Formula; Symmetry; Case; Method; Maximum atomic displacement in the host lattice [Å]
CaLaCu4Ge4; C2/m; neutral Cu interstitial, 30-atom cell; PBE; 0.425
CaCd3; Pm-3m; neutral native Ca interstitial, supercell of 32 atoms; r²SCAN; 0.831
BaPbTi2O6; I4mm; neutral O vacancy (next to 1 Ti), 30-atom cell; PBEsol; 0.555
h-MgO; P63/mmc; neutral native Mg interstitial, supercell of 32 atoms; PBE; 0.200
Zn4Te3S; P-43m; neutral native S interstitial, supercell of 32 atoms; PBEsol; 1.041
Sc2ZrAs2Se2; Pmmm; neutral native Se interstitial, supercell of 28 atoms; PBEsol; 1.402
LaYNb2O8; C2; neutral native Nb interstitial, supercell of 24 atoms; PBE; 0.278
In6GaP2As5; Cm; neutral As interstitial, 42-atom cell; PBEsol; 0.900
BN; P-6m2; neutral native N interstitial, supercell of 36 atoms; rev-vdW-DF2; 0.758
corundum (Al2O3); -; neutral native O interstitial, supercell of 40 atoms; PBE; 0.731
LiPF6; R-3; neutral native Li interstitial, biaxial ε_∥ = +3%, (0001) plane in the ordered lattice's basis, cell size 32 atoms; PBE; 0.281
rutile TiO2; P42/mnm; neutral interstitial F atom, supercell of 24 atoms; PBEsol; 1.690
half-Heusler ScNiSb; -; neutral native Sb interstitial, supercell of 24 atoms; r²SCAN; 0.216
Rb2PtI6; Fm-3m; neutral I interstitial, 36-atom cell; PBE; 0.108
Sb2Se2Te; R3m; neutral native Sb interstitial, supercell of 35 atoms; PBE+D3(BJ); 0.817
Pt5CdAs; P4/mmm; neutral native Pt interstitial, supercell of 28 atoms; PBE; 0.127
AgCuS; Cmcm; neutral S-on-Ag antisite, supercell of 24 atoms; r²SCAN; 0.553
body-centered tetragonal ZnO; -; neutral interstitial H atom, supercell of 32 atoms; PBEsol; 1.001
Au; Fm-3m; neutral Au interstitial, 27-atom cell; PBEsol; 0.406
KMo2AgC2; P-6m2; neutral native Ag interstitial, supercell of 24 atoms; PBEsol; 0.928
MnNiF4; Cmmm; neutral F interstitial, 24-atom cell; PBEsol; 0.705
diamond cubic Si; Fd-3m; neutral interstitial O atom, supercell of 32 atoms; PBEsol; 0.403
HfTaSi2; R-3m; neutral native Si interstitial, supercell of 28 atoms; PBEsol; 0.936
Ag2In5; C2/m; neutral C interstitial, 28-atom cell; r²SCAN; 0.214